Cu4CoNiSn2 (C2/m), 2 + 2 superlattice
functional: PBE
density of states within about 0.4 eV of the Fermi level: 0.601 states/eV per atom
spin polarisation near the Fermi level: -5.56 %

PdNiGeSi (Pm)
functional: PBE
density of states within about 0.4 eV of the Fermi level: 0.278 states/eV per atom

TaTiCN (P3m1, No. 156)
functional: PBE
density of states within about 0.4 eV of the Fermi level: 0.431 states/eV per atom

LaYCF (R3m), 1 + 1 superlattice
functional: WC
density of states within about 0.4 eV of the Fermi level: 0.348 states/eV per atom